First-principles data

Calculations on BiSr$_3$Ba$_3$Sb$_2$Cl$_3$ (Cm, #8) with LAK (remark: doubtful: it includes the strain energy of another functional's geometry) yield a formation energy referenced to the R3m phases of BaSrSbCl and BaSrBiCl of -0.040 meV per atom.